Computed values

Measurements on ZrO2 (phase not stated) find a mean surface energy of 0.6 J/m². When zirconium oxide (ZrO₂) [P2₁/m, no. 11] is calculated with r²SCAN, the area-weighted mean surface energy from the Wulff construction is 0.63 J/m², the area fraction of the dominant facet family in the Wulff shape is 62 %, the flatness of the equilibrium crystal habit is 2.77, the equilibrium crystal shape (ECS) elongation is 1.77, the Wadell sphericity of the Wulff polyhedron is 0.67 and the formation energy ΔEf for a 5 nm crystallite is -3.586 eV per atom.